Computed values

| crystal | space group | case | method | remark | result |
|---|---|---|---|---|---|
| InGaZnO4 (amorphous, low density, 4.75 g/cm³) | - | O atom (neighbours Ga at 1.84 Å (which has 4 O), Ga at 1.90 Å (4 O), In at 2.11 Å (4 O); 2.3 Å from the defect) at an O vacancy (charge +2; the missing O was bonded to 1 In and 2 Ga; nearest metals In at 2.5 Å, Ga at 2.6 Å, Ga at 2.8 Å, Zn at 3.3 Å and Zn at 3.3 Å), broadened by 1 eV, energy scale aligned to the experimental peak of ZnO | r2SCAN with a full core hole | not checked against measurements; a learned potential made the glass | cross section at the 1st of 3 maxima in the O K-edge NEXAFS spectrum 0.80 Mb; cross section at the 2nd of 3 maxima in the O K-edge NEXAFS 1.12 Mb; photoabsorption cross-section σ at the 3rd of 3 O K-edge peaks 0.86 Mb |
| TiB | Pnma | r2SCAN-relaxed structure, b < c < a | PBEsol + Boltzmann transport with a constant relaxation time | the same calculation in r2SCAN missed its lab check on Hall coefficients for a constant mean free path; so anisotropic that a polycrystal's value can lie far from the mean | ordinary Hall coefficient for B ∥ a and ωcτ ≪ 1 at 295 K (RH < 0 for electrons) 0.557 ×10⁻¹⁰ m³/C; ordinary low-field Hall coefficient RH for B ∥ b at 295 K (negative for electrons) 2.66 ×10⁻¹⁰ m³/C; normal Hall coefficient at 295 K in a weak magnetic field parallel to c (negative for n-type conduction) 0.681 ×10⁻¹⁰ m³/C; 295 K ordinary Hall coeff. (low field, avg. over directions, − for electrons, + for holes) 1.30 ×10⁻¹⁰ m³/C |
| surface reaction CH3NH_ads → CH3N_ads + H_ads on CoSi(100), Co/Si termination | - | - | rev-vdW-DF2 | this method missed its lab check | energy barrier for the surface reaction from the adsorbed initial state 1.43 eV |
| O vacancy holding two H in amorphous In-Ga-Zn oxide (In:Ga:Zn = 1:4:1) | - | over 8 sampled electron-trap-capable sites, EC − EF = 0 eV | DD-PBE0 | a learned potential made the glass; not checked against measurements | sites stable in the 0 charge state, as a share of all sites 88 %; sites stable in the +2 charge state, as a share of all sites 12 % |